Calculated properties

GeLa(100) surface [Cmcm, No. 63] (11.3 Å slab) was studied in HISS, where its calculated band gap equals 0.00 eV. In experiments on bulk GeLa (Pnma), the band gap is 0 eV (metallic, no gap).
Within HISS, MoNi$_{8}$(100) surface [I4/mmm, No. 139] (7.4 Å slab) is found to have a density of states within about 0.2 eV of the Fermi level of 0.260 states/eV per atom, a spin polarisation near the Fermi level of -9.12 % and a largest spin moment on one atom of 0.855 μB.
Within HSE06, Mn at the Ti position (MnTi) (4-fold site) in BaO$_{6}$Ti$_{4}$ [P4/mmm, No. 123] (1/12 substitution) is found to have a density of states within about 0.4 eV of the Fermi level of 0.145 states/eV per atom, a spin polarisation near the Fermi level of -41.68 %, a net spin moment of the cell of 0.691 μB and a largest spin moment on one atom of 2.572 μB.
A neutral Sn self-interstitial ($\mathrm{Sn_{i}}$) in Ge$_{2}$Se$_{8}$SiSn [P-4, No. 81] (48-atom host supercell, chemical potentials taken from the elemental phases) was studied in PBEsol, where its formation energy equals 0.38 eV.